We ran LDA on rhombohedral BiSbZr$_2$ (R3m) and found that its computed electronic band gap is 0.00 eV. We ran PBEsol+D3(BJ) on anti-K2NiF4-type Bi$_2$Ca$_4$O (+4.5% [100]/[001] shear strain) and found that its computed electronic band gap is 0.50 eV. When cubic PtSnZr (F$\bar{4}$3m) is calculated with TASK, the computed electronic band gap is 1.25 eV. We ran HSE on cubic InPd$_3$ (Pm$\bar{3}$m) (biaxial ε$_∥$ = -1.5%, (111) plane) and found that its computed electronic band gap is 0.00 eV.